Simulation summary

DFT-r2SCAN gives the neutral Yᵢ defect in Y₅Ge₃ (space group P6₃/mcm) (Ge-rich environment, 32 atoms per supercell) a formation energy of 5.17 eV.
BEEF-vdW gives the neutral V_Sr defect in SrPd₂In (space group P6₃/mmc) (32-atom supercell, referenced to the pure elements) (remark: doubtful: it includes the strain energy of another functional's geometry) a formation energy of 3.12 eV.
DFT-HSE06 gives the neutral Scᵢ defect in YLuSc₂O₆ (space group R3) (40-atom supercell, referenced to the pure elements) (remark: doubtful: it includes the strain energy of another functional's geometry) a formation energy of 4.47 eV.
DFT-PBEsol predicts that the neutral Cu_Pt defect (site 3 of 3) in Ca₂Pt₄CuSi₃ (space group P4̄m2) (30-atom supercell, referenced to the pure elements) has a formation energy of 1.29 eV.
DFT-HSE06 predicts that a neutral B interstitial in MgRh3B (space group Pm-3m) (35-atom cell, from the pure elements) (remark: doubtful: it includes the strain energy of another functional's geometry) has a formation energy of -0.98 eV.
DFT-r2SCAN gives the neutral V_La defect (13-fold site) in La₉Co₂Sn₃ (space group P3̄m1) (28-atom supercell, referenced to the pure elements) a formation energy of 1.30 eV.
SCAN+rVV10 gives the neutral V_Ge defect (site 3 of 4) in ordered Sn₀.₁₂₅Ge₀.₆₂₅Si₀.₂₅ (space group Amm2) (32-atom supercell, referenced to the pure elements) (remark: doubtful: it includes the strain energy of another functional's geometry) a formation energy of 1.61 eV.
DFT-HSE06 gives the neutral Ni_Co defect in NbCo₄Ni (space group F4̄3m) (24-atom supercell, referenced to the pure elements) (remark: doubtful: it includes the strain energy of another functional's geometry) a formation energy of -0.59 eV.
DFT-r2SCAN predicts that the neutral Co_Zr defect (14-fold site) in Zr₆CoSe₂ (space group P31m) (27-atom supercell, referenced to the pure elements) (remark: doubtful) has a formation energy of 1.30 eV.
DFT-r2SCAN gives the neutral Bᵢ defect in GdPd₂O₄ (space group I4₁/a) (28-atom supercell, referenced to the pure elements) a formation energy of -2.13 eV.
DFT-HSE06 gives the neutral V_B defect in Pd₇B₃ (space group P6₃mc) (Pd-rich environment, 40 atoms per supercell) (remark: doubtful: it includes the strain energy of another functional's geometry) a formation energy of -0.40 eV.
N12 gives the neutral V_Ir defect (next to 4 Co and 8 Ir) in Ir₃Co (space group Pmmm) (Ir-rich environment, 32 atoms per supercell) (remark: doubtful: it includes the strain energy of another functional's geometry) a formation energy of 2.57 eV.
PET-OMat-S (machine-learned potential) predicts that the neutral V_Te defect in Y₈Si₃Te₃Se (space group R3̄m) (30-atom supercell, referenced to the pure elements) has a formation energy of 3.68 eV.
r²SCAN+D3(BJ)-ATM predicts that the neutral V_Se defect (3-fold site) in a sheet of YHSe₂ (32-atom supercell, referenced to the pure elements) has a formation energy of 1.46 eV.
DFT (LDA) predicts that the neutral V_Sn defect (site 1 of 5) in ordered Sn₀.₅Ge₀.₄Si₀.₁ (space group Cm) (30-atom supercell, referenced to the pure elements) (remark: doubtful: it includes the strain energy of another functional's geometry) has a formation energy of 2.57 eV.
r²SCAN+D3(BJ)-ATM gives a neutral O interstitial in MgCd6ZnSe8 (space group I-4m2) (32-atom cell, from the pure elements) a formation energy of -0.23 eV.